Computed values

Ta2Si2P5 in R3m was studied in r2SCAN+rVV10, where its modulus of rigidity equals 44 GPa and its Young's modulus of elasticity equals 106 GPa.
Within r²SCAN, samarium metaborate (SmB3O6) in No. 29 is found to have a modulus of rigidity of 112 GPa and a Young's modulus of elasticity of 270 GPa.